PtRhSI5 [#2] / r2SCAN+rVV10 / total magnetic moment per atom: 0.0 μB/atom
SiB2O5 [#155] / r2SCAN+rVV10 / static relative permittivity: 3
AlPS4 [#112] / HSE06 hybrid DFT / calculated bandgap: 3.8 eV
PbBi2Po2Te2 [#166] / optB86b-vdW / formation energy per atom: -0.2 eV atom⁻¹